According to r2SCAN meta-GGA, tetragonal Fe5Ga [P4/mmm, tetragonal] has a calculated band gap of 0.00 eV.
At the HSE06+D3(BJ) level, monoclinic C2H2N6O4 [P2_1/c, monoclinic] (pressurized to 6 GPa) shows a calculated band gap of 4.62 eV.